Simulation summary

Q: What does r2SCAN+rVV10 give for a full inhibitor layer of octylphosphonic acid (bound by OctPO3H2 + OH* → PC8H17O3* + H* + H2O) on amorphous HfO$_{2}$ surface bearing 6.7 OH groups per nm² (1.19 nm² cell, 5.0 molecules per nm²) (remark: one patch of a glass that a learned potential made; sensitive to the site; the first product reacted further)?
A: The diameter of the largest hole left once the weakest-bound molecule is removed is 0.2 Å.

Task: estimate the r2SCAN+rVV10 result for a full inhibitor layer of iodoethane (bound by EtI → C2H5* + I*) on clean Mo(110) (1.54 nm² cell, 2.6 molecules per nm²).
Answer: diameter of the largest hole left once the weakest-bound molecule is removed 4.2 Å, vdW surface coverage fraction 0.79, maximum gap diameter, d$_{max}$ 2.0 Å and mean h$_{top}$ of the molecules, measured from the surface 3.4 Å